Computed values

orthorhombic ordered Ge0.5Si0.5O2 (space group C2221), +2% strain along [001], no Poisson relaxation by GGA-PBE → hole conductivity effective mass (directional harmonic mean) 2.696 m0
monoclinic CdIn2Se2Te2 (space group C2) by GGA-PBE → compression modulus 24 GPa
cubic Ba2TiPbO6 (space group Fm-3m) by WC → single-crystal elastic constant C44 83.10 GPa
rhombohedral BaTiO3, -1% equibiaxial strain in (0001) by GGA-PBE → strain-induced change in total energy 2.680 meV atom⁻¹, direction-averaged in-plane stress σip (positive for tension) -2.954 GPa
trigonal InGaNSb (space group P3m1) by PET-OMat-S (machine-learned potential) → formation energy from the elements 0.12 eV atom⁻¹
InGa2AlO6 (space group Cm) by MACE-MPA-0+D3(BJ) (machine-learned potential) (remark: without LO-TO splitting) → maximum zone-center phonon frequency (no LO-TO splitting) 730 cm-1
monoclinic Ge2SiN4 (space group P21/m), +1% [100] uniaxial strain by HSE06@PBE → theoretical band gap 4.21 eV
tetragonal Li6O2ClBr (space group P4/mmm), -2% equibiaxial strain in (001) by GGA-PBEsol → atomic volume 11.5 Å3/atom